{"formula": "Y3Au7Sn3", "sg": "P63/m", "case": "119Sn Mössbauer spectrum", "xc": "DFT-r2SCAN", "mean isomer shift against CaSnO3 or SnO2 [mm/s]": 1.80}
{"formula": "Ag3Sn4Se8", "sg": "C2/m", "case": "119Sn Mössbauer spectrum", "xc": "r2SCAN+rVV10", "mean isomer shift against CaSnO3 or SnO2 [mm/s]": 2.56}